First-principles data

Task: estimate the HSE06 result for V₇Ni [#229].
Answer: N(E) within ~0.4 eV of E_F 0.907 states/eV per atom

Task: estimate the r2SCAN+SOC result for Sr₂Rh₄GeSb₃ [#115].
Answer: N(E) within ~0.4 eV of E_F 0.599 states/eV per atom

Q: What does PBEsol give for Ge substituting for Ga in SrIn6Ga2 [P4/mmm] (1 in 8)?
A: The N(E) within ~0.4 eV of E_F is 0.411 states/eV per atom.

Task: estimate the mBEEF result for a neutral Sn monovacancy (next to 1 Ge and 3 Sn) in ordered Sn₀.₅Ge₀.₂₅Si₀.₂₅ [#186] (simulation box of 32 atoms).
Answer: N(E) within ~0.4 eV of E_F 0.260 states/eV per atom

Task: estimate the PBEsol result for Ge-site Ga in CaYAuGe [#216] (1 out of 8).
Answer: N(E) within ~0.4 eV of E_F 0.340 states/eV per atom

Task: estimate the r2SCAN result for Ti₂V₂Cr [#69].
Answer: N(E) within ~0.4 eV of E_F 1.444 states/eV per atom

Task: estimate the N12 result for Ge-site Si (site 1 of 3) in Ti₃Nb₃Ge₄ [#5] (1 out of 12).
Answer: N(E) within ~0.4 eV of E_F 0.489 states/eV per atom

Q: What does HSE06 give for Sn₃InGe₁₁C₃ [#1] (two widely spaced dopants)?
A: The N(E) within ~0.4 eV of E_F is 0.096 states/eV per atom.